Q: What does PW91 give for Mg3ZnSn2Ge2N8 (space group P1) (remark: doubtful: it includes the strain energy of another functional's geometry)?
A: The alloy formation enthalpy from the Pc parent compounds Zn2SnGeN4 and Mg2SnGeN4 is -3.483 meV atom⁻¹.